DFT results

Formula & System & Method & Remark & Formation energy ΔE$_f$ with respect to solid rhodium and gaseous CH$_4$, H$_2$O and H$_2$ [eV] & Shift in adsorption energy vs. the clean surface (positive if weaker) [eV] \\
\hline
CO-precovered Rh(111) (4.0 CO per nm²) with adsorbed Rh(CO)$_3$ & slab cell with a surface area of 1.01 nm² & rev-vdW-DF2 & this method missed its lab check on clean surfaces & 3.50 & 0.12 \\